orthorhombic LaTiO3 (space group No. 62), nonmagnetic calculation; PBE; formation energy from the elements -3.20 eV/atom
VSBr (space group No. 59); r2SCAN; formation energy from the elements -1.16 eV/atom
Ca2Co2GaSi3 (space group No. 38); r2SCAN; formation energy from the elements -0.50 eV/atom
GdPd4Tl3 (space group Im-3m); PBE; formation energy from the elements -0.32 eV/atom
hollandite-type KIr4O8 (space group No. 87); PBEsol; formation energy from the elements -0.89 eV/atom
ThTi2Si2C (space group No. 123); r2SCAN; formation energy from the elements -0.85 eV/atom
Ca2ZrBe4Si2 (space group P-3m1), no spin; r2SCAN; formation energy from the elements -0.24 eV/atom
SrPtO3 (space group No. 194); HSE06; formation energy from the elements -1.46 eV/atom
Ca3La2W2O12 (space group No. 148); PBE; formation energy from the elements -2.88 eV/atom
Ti2NiIr (space group No. 139); r2SCAN; formation energy from the elements -0.67 eV/atom
Sr2Ca3Mn3O12 (space group No. 107); r2SCAN; formation energy from the elements -2.49 eV/atom
AgPd2F6 (space group No. 136); r2SCAN; formation energy from the elements -1.38 eV/atom